Crystal, Symmetry, System, Functional, Remark, Result
Sn2InCuCo2Ta2Ti, "Imm2, No. 44", -, DFT (r2SCAN), -, total magnetic moment per atom 0.0 μ_B/atom
Be2CaN2, "I4/mcm, No. 140", -, DFT (r2SCAN), -, average volume per atom 11 Å³/atom
HfLi6K2Te6, "R-3, No. 148", -, r²SCAN+rVV10, -, ΔHf -1.1 eV/atom
Pt3Cu6Ge, Cmmm, -, r²SCAN+rVV10, -, total magnetic moment per atom 0.0 μ_B/atom
Al8Ga2As5P5, "C2, No. 5", Si incorporated on the P sublattice (Si(P)), "the study of a defect (r²SCAN, against HSE06's band edges)", -, defect formation energy at mid-gap under the most favorable growth conditions 1.18 eV
WO3, "R3c, No. 161", (01-12) surface plane, DFT (r2SCAN), -, ionisation energy 8.0 eV
Al2ScB4, "R-3m, No. 166", -, DFT (r2SCAN), -, compression modulus 167 GPa
CaSb6O20P4, "P-1, No. 2", -, DFT (r2SCAN), -, total magnetic moment per atom 0.0 μ_B/atom
Pd23RhCs6Te12, "Cm, No. 8", -, RPBE, on (001), double-layer capacitance (RPBE) 11.6 μF/cm²; PZC (RPBE) -2.27 V
Al2MnO5, "C2/c, No. 15", (11-2) surface plane, DFT (r2SCAN), -, surface formation energy 1.7 J/m^2
Nd7VO4Se8, Pbam, -, hybrid DFT (HSE06), 4f levels left out, computed band-gap energy 2.3 eV
Nb2SiSe2, "P63/mmc, No. 194", (0001) surface plane, DFT (r2SCAN), -, work function Φ 5.4 eV